vdW-DF-cx run on cubic Nb₃Sn finished: isotropic shear modulus = 36.5 GPa, isotropic Young's modulus = 102 GPa, isotropic Poisson's ratio = 0.404, elastic constant C11 = 237 GPa, elastic constant C12 = 147 GPa, elastic constant C13 = 147 GPa; vs experiment: Young's modulus 130 GPa (A15, polycrystal, 300 K, reacted layer, about 1-2 at.% Cu, slightly Sn-poor, vibrating reed), C11 253.8 GPa (single crystal, 300 K, 24.5 at.% Sn, ultrasonic), C12 112.4 GPa (single crystal, 300 K, 24.5 at.% Sn, ultrasonic)